Calculated properties

* β-AlGa$_{0.75}$In$_{0.25}$O$_3$/β-Al$_{1.25}$In$_{0.5}$Ga$_{0.25}$O$_3$ interface grown on β-Ga$_2$O$_3$($\bar{2}$01): a dielectric-dependent hybrid + SOC (remark: this method failed a lab check: barrier for holes) valence band offset E$_v$(first layer) − E$_v$(second layer) -0.176 eV
* Ni$_2$Si(100) (Co2Si structure) with a CuAu(101) overlayer: r²SCAN+rVV10 work of separation (WoS) 2.69 J m⁻², W$_{adh}$ (upper limit 2 × metal surface energy) 2.69 J m⁻², angle of contact 24 degrees, interfacial spacing d 1.72 angstrom
* Ta$_5$B$_6$/H-terminated diamond(001): r²SCAN with HSE06 band edges (remark: this method failed its lab check) Schottky barrier height for electrons 4.89 eV, Schottky barrier height for holes 0.40 eV
* P2$_1$/m TaSe$_3$(10$\bar{1}$) deposited on I4$_1$/a SrAu$_2$O$_4$(100): r²SCAN+rVV10 shortest interatomic distance across the interface 2.39 angstrom, potential step due to the interface dipole -0.75 eV
* Mo(110) on AlN(11−20) (wurtzite structure): r²SCAN+rVV10 interfacial spacing d 2.04 angstrom
* Zr3Au on Si(110): r2SCAN interfacial energy per unit area (γ$_{int}$) -0.76 J m⁻²
* Ia$\bar{3}$ Lu$_2$O$_3$(110) deposited on Fm$\bar{3}$m Ag(110): r²SCAN+rVV10 (remark: an idealized interface; this method failed its lab check) inverse interfacial capacitance density at fixed ionic positions 1.0 m²/F, clamped-ion equivalent oxide thickness change ΔEOT 0.3 angstrom
* crystalline WAlN2 on amorphous ZrO2: r²SCAN with HSE06 band edges (remark: a learned potential made the glass; doubtful) Schottky barrier height for holes 3.948 eV
* TaIr/CdSe(000$\bar{1}$): r²SCAN with HSE06 band edges (remark: this method failed its lab check) Schottky barrier height for electrons 0.02 eV, Schottky barrier height for holes 1.39 eV
* single-layer h-BN/Mg(0001) interface: r²SCAN+rVV10 with HSE06 band edges Schottky barrier height for electrons 2.476 eV, Schottky barrier height for holes 3.145 eV
* single-layer PbI$_2$/TaSe$_2$ interface: r²SCAN+rVV10 work of separation without relaxation 0.205 J m⁻², height of the monolayer above the substrate surface 3.532 angstrom, work function Φ of the contact 5.607 eV, sheet-induced vacuum level shift -0.139 eV
* Pmna PdP$_2$O$_6$(010) deposited on I4/mmm PbF$_4$(001): r²SCAN+rVV10 shortest interatomic distance across the interface 2.03 angstrom
* Pnma YScO$_3$(100) deposited on Im$\bar{3}$m Mo(110): r²SCAN+rVV10 (remark: this method missed its lab check) bulk-crystal DC dielectric constant of the film material in the thickness direction 20.6, bulk-crystal electronic permittivity of the film material in the film's out-of-plane direction 4.44
* Cmcm HfGe$_2$(010) deposited on Pm$\bar{3}$m Ti$_3$InN(100): r²SCAN+rVV10 work of interfacial separation 3.18 J m⁻², shortest interatomic distance across the interface 2.28 angstrom, contact potential difference Φ(film) − Φ(substrate) 0.20 eV
* film of P4$_2$/nmc HfO$_2$(101) on R$\bar{3}$m RbNdS$_2$(0001): r²SCAN+rVV10 with HSE06 band edges (remark: 4f levels left out) valence band offset E$_v$(film) − E$_v$(substrate) -5.46 eV, conduction band offset E$_c$(film) − E$_c$(substrate) -2.23 eV
* I4$_1$/amd Sn(110) deposited on Pnma SrCaGe(001): r²SCAN+rVV10 shortest interatomic distance across the interface 2.71 angstrom, potential step due to the interface dipole 2.14 eV
* Sr$_5$Si$_3$/Si(110), with interfacial Al: r2SCAN interfacial energy per unit area (γ$_{int}$) 0.33 J m⁻²
* amorphous P$_{0.7}$Al$_{0.3}$O$_{1.89}$N$_{0.21}$/GaN: dielectric-dependent PBE0 (remark: a learned potential made the glass) calculated band gap of the dielectric 8.773 eV
* NbNi3 on AlN(10-10): r²SCAN with HSE06 band edges (remark: this method failed its lab check) Schottky barrier height for electrons 2.88 eV, Schottky barrier height for holes 2.73 eV
* Si-terminated W$_5$Si$_3$(110) (W5Si3 structure) with a Rh(001) overlayer: r²SCAN+rVV10 (remark: this method failed its lab check) work of separation (WoS) 4.89 J m⁻², W$_{adh}$ (upper limit 2 × metal surface energy) 4.89 J m⁻², angle of contact 54 degrees
* Bi$_{0.5}$La$_{0.5}$InO$_3$/PbHfO$_3$ interface grown on PbHfO$_3$(001): a dielectric-dependent hybrid + SOC valence band offset E$_v$(first layer) − E$_v$(second layer) -0.153 eV, calculated E$_g$(first layer) 3.988 eV, calculated E$_g$(second layer) 3.484 eV
* Mg-terminated KMgF$_3$(001) (cubic perovskite structure) with a CuZn(110) overlayer: r²SCAN+rVV10 interfacial spacing d 2.68 angstrom
* P4/mmm BaNb$_4$O$_6$(001) deposited on R$\bar{3}$m Bi$_2$Se$_3$(0001): r²SCAN+rVV10 with HSE06 band edges (remark: this method failed a lab check: a barrier's change between two metals on one substrate) Schottky barrier height for holes 1.48 eV
* film of P4/nmm BiOF(001) on P2$_1$ HfZrO$_4$(001) [ferroelectric hafnia (100)]: r²SCAN+rVV10 with HSE06 band edges valence band offset E$_v$(film) − E$_v$(substrate) -0.28 eV
* amorphous Sc2O3 on GaN: r²SCAN with hybrid band edges (remark: a learned potential made the glass) valence band offset (VBO, hole barrier) 1.067 eV [measured: the interface of GaN with Sc2O3: valence band offset 0.4 eV (GaN's edge is the higher, plasma-enhanced MBE film, XPS)]
* Al$_3$La electrode on amorphous HfO$_2$: r2SCAN (remark: a learned potential made the glass; this method failed a lab check: effective work function on HfO₂) Φ$_m$,eff 3.362 eV
* N_Si at the abrupt SiO$_2$/Si(001) interface, areal density 1.69 × 10¹⁴ cm⁻²: HSE06 (remark: another sort of site lies lower; a lone dopant may differ; an idealized interface; this method failed its lab check) interface segregation energy E$_{seg}$ with respect to bulk Si -1.06 eV, dopant-induced potential step at the SiO$_2$/Si interface (positive when SiO$_2$ bands rise relative to Si) -0.09 eV
* Cmcm Pd$_3$Te$_2$(010) deposited on Pm$\bar{3}$m Ca$_3$PN(110): r²SCAN+rVV10 (remark: this method failed a lab check: work of separation) work of interfacial separation 1.56 J m⁻²
* HfSiO$_4$(100) (zircon structure) with a Pd(001) overlayer: r²SCAN+rVV10 with HSE06 band edges Schottky barrier height for electrons 3.30 eV
* MgSe$_{0.1875}$S$_{0.8125}$/Hg$_{0.4375}$Zn$_{0.5625}$S$_{0.4375}$Se$_{0.5625}$ interface grown on GaAs(001): HSE06 + SOC conduction band offset E$_c$(second layer) − E$_c$(first layer) -1.492 eV, valence band offset E$_v$(first layer) − E$_v$(second layer) -1.353 eV, calculated E$_g$(first layer) 4.106 eV, calculated E$_g$(second layer) 1.260 eV
* P6$_3$/mmc Zr$_2$InN(0001) deposited on P4/nmm CaHBr(001): r²SCAN+rVV10 shortest interatomic distance across the interface 2.81 angstrom, potential step due to the interface dipole 1.31 eV
* Zr2Ga on BAs(001): r2SCAN interfacial energy per unit area (γ$_{int}$) 0.25 J m⁻²